[r2SCAN+D3(BJ)-ATM] SnC (P42/mnm, #136), -0.5% [001] uniaxial strain: static dielectric constant ε0 = 12.3
[SCAN+rVV10] CaPbF6 (Fm-3m): computed bandgap energy = 4.43 eV
[PBEsol+D3] Cd4SSe2Te (P-4m2): volume per atom = 28.0 A^3/atom
[PET-OMAD-S (machine-learned potential)] MgHg2Cd2S5 (Imm2, #44): volume per atom = 24.5 A^3/atom
[DFT (LDA)] Sc2S (P63mc, #186): ΔHf = -1.40 eV/atom
[DFT-HSE06] YNiSiN (P4/nmm), on the lattice of LaNiSiN: computed bandgap energy = 0.00 eV
[HSEsol+SOC] TaW2 (Cmcm): electronic density of states near the Fermi level (within about 0.2 eV) = 0.352 states/eV per atom
[DFT-PBEsol] CdLaPt2Al2 (P-3m1, #164): ΔHf = -0.84 eV/atom